Simulation summary

- fluorite-type PtIn$_{2}$, Ta$_{In}$, 1 in 16: GGA-PBEsol substitution energy E$_{sub}$ 0.9 eV
- SnS (space group P4/m), Sb$_{S}$ (site 1 of 2), 1 in 16: SevenNet-l3i5 (machine-learned potential) (remark: doubtful: it includes the strain energy of another functional's geometry) substitution energy E$_{sub}$ 1.2 eV
- ordered Mg$_{0.4}$Cd$_{0.6}$Se$_{0.4}$Te$_{0.6}$ (space group Cm), Br$_{Te}$ (site 2 of 3), 1 in 9: HSE06 hybrid DFT (remark: doubtful: it includes the strain energy of another functional's geometry) substitution energy E$_{sub}$ 0.9 eV
- chalcopyrite ZnSnP$_{2}$ (space group I$\bar{4}$2d), Si$_{Sn}$, 1 in 8: WC (remark: doubtful: it includes the strain energy of another functional's geometry) substitution energy E$_{sub}$ -0.4 eV
- ZrIrP (space group Pnma), S substituting for P, 1 in 8: r2SCAN meta-GGA substitution energy E$_{sub}$ 1.4 eV
- ordered GaSe$_{0.5}$S$_{0.5}$, Bi$_{Se}$ in a sheet, 1 in 8: HSE06 hybrid DFT substitution energy E$_{sub}$ 2.7 eV
- Ti$_{2}$AlC MAX phase, Mo$_{Ti}$, 1 in 16: r2SCAN meta-GGA substitution energy E$_{sub}$ 0.7 eV
- Sc$_{2}$TiZnN (space group P2/m), Al$_{Zn}$, 1 in 6: MACE-MPA-0 (machine-learned potential) substitution energy E$_{sub}$ -0.6 eV
- MgLa$_{2}$SnO$_{6}$ (space group R$\bar{3}$), Zr$_{La}$, 1 in 6: HSE06 hybrid DFT (remark: doubtful: it includes the strain energy of another functional's geometry) substitution energy E$_{sub}$ 2.4 eV
- Ba2BiTaO6 (space group R-3), Ga substituting for Ta, 1 in 4: r2SCAN+rVV10 substitution energy E$_{sub}$ 6.5 eV
- Mg$_{3}$Y$_{3}$Rh$_{2}$Zn (space group P31m), Lu$_{Y}$, 1 in 9: r2SCAN meta-GGA substitution energy E$_{sub}$ 0.0 eV
- Pb6SSe2Te3 (space group P1), Sb substituting for Te (site 2 of 3), 1 in 6: r2SCAN meta-GGA (remark: doubtful: it includes the strain energy of another functional's geometry) substitution energy E$_{sub}$ 1.5 eV
- Ni$_{9}$Ge$_{2}$As (space group P4/mmm), Si$_{Ge}$, 1 in 8: MACE-MPA-0 (machine-learned potential) substitution energy E$_{sub}$ -0.6 eV
- Pd$_{2}$AuCu$_{3}$ (space group P4/mmm), Zn$_{Pd}$, 1 in 8: GGA-PBEsol substitution energy E$_{sub}$ -0.2 eV
- rutile IrO$_{2}$, Te$_{Ir}$, 1 in 16: GGA-PBEsol substitution energy E$_{sub}$ 0.9 eV
- ScF$_{3}$ (space group Pm$\bar{3}$m), H$_{F}$, 1 in 24: GGA-PBEsol substitution energy E$_{sub}$ 5.1 eV
- tetragonal SrTiO$_{3}$ (space group I4/mcm), Re$_{Ti}$, 1 in 8: r2SCAN meta-GGA (remark: doubtful) substitution energy E$_{sub}$ 5.5 eV
- Ba$_{4}$ScPb$_{3}$O$_{12}$ (space group Im$\bar{3}$m), As$_{Pb}$, 1 in 6: r2SCAN meta-GGA substitution energy E$_{sub}$ -3.1 eV
- CaZrSi$_{2}$O$_{7}$ (space group C2), Ge$_{Si}$, 1 in 6: SevenNet-l3i5 (machine-learned potential) substitution energy E$_{sub}$ 3.5 eV
- L12 Fe$_{3}$Ga, Bi$_{Ga}$, 1 in 8: GGA-PBEsol substitution energy E$_{sub}$ 2.4 eV
- Zr$_{4}$Co$_{7}$Ge$_{6}$ (space group Im$\bar{3}$m), Ag$_{Zr}$, 1 in 8: vdW-DF2 (remark: doubtful: it includes the strain energy of another functional's geometry) substitution energy E$_{sub}$ 2.7 eV
- K$_{2}$PdNiH$_{6}$ (space group P$\bar{3}$m1), Cu$_{Ni}$, 1 in 6: r2SCAN meta-GGA substitution energy E$_{sub}$ 0.9 eV
- YCo$_{2}$In (space group Pmma), Cd$_{In}$, 1 in 8: vdW-DF2 (remark: doubtful: it includes the strain energy of another functional's geometry) substitution energy E$_{sub}$ 0.0 eV
- Cr3Si-type Mo$_{3}$Si, Rh$_{Mo}$, 1 in 24: r2SCAN+D3(BJ)-ATM+SOC substitution energy E$_{sub}$ 0.8 eV
- Ba$_{3}$W$_{2}$O$_{9}$ (space group R$\bar{3}$m), Sr$_{Ba}$ (site 1 of 2), 1 in 12: OFR2 (remark: doubtful: it includes the strain energy of another functional's geometry) substitution energy E$_{sub}$ 0.1 eV
- AgSbTe$_{2}$ (space group I4$_{1}$/amd), Ge$_{Sb}$, 1 in 8: GAM substitution energy E$_{sub}$ 0.2 eV
- B-Ta$_{2}$O$_{5}$, In$_{Ta}$, 1 in 8: PET-OMat-S (machine-learned potential) substitution energy E$_{sub}$ 8.6 eV
- Ga7P3As3Sb (space group R3m), Al substituting for Ga (site 5 of 7), 1 in 21: GGA-PBEsol (remark: doubtful: it relaxed to a cell whose proportions differ from the given one's by over 8%) substitution energy E$_{sub}$ -0.3 eV
- CaAgF$_{4}$ (space group I4/mcm), Cl$_{F}$, 1 in 16: r2SCAN meta-GGA substitution energy E$_{sub}$ 2.3 eV
- TiRh$_{4}$Zn$_{2}$Al (space group P4/mmm), Hf$_{Ti}$, 1 in 4: r2SCAN meta-GGA (remark: doubtful) substitution energy E$_{sub}$ -0.1 eV
- Fe7CoB4 (space group Amm2), Cu substituting for Fe (site 2 of 5), 1 in 21: GGA-PBEsol substitution energy E$_{sub}$ 1.1 eV
- Ca$_{2}$ScAg$_{3}$ (space group P4/mmm), In$_{Ag}$ (14-fold site), 1 in 12: GGA-PBEsol substitution energy E$_{sub}$ -0.2 eV